{"compound": "dehydrated amorphous SiO2 surface exposing strained silicon atoms and bearing 1.4 free OH groups per square nanometer", "system": "C atom (bonded to 3 H and C) of intact adsorbed Si(nPr)(OMe)3, adsorbed at an areal density of 0.69/nm²", "method": "HSE06 ΔSCF on r2SCAN+rVV10 geometries", "remark": "not checked against measurements; one small patch, and a learned potential made the glass; the surface is metastable, as it has a lower form", "core-level C 1s binding-energy shift (relative to C bonded to 3 H and C in gaseous Si(nPr)(OMe)3) [eV]": 0.60}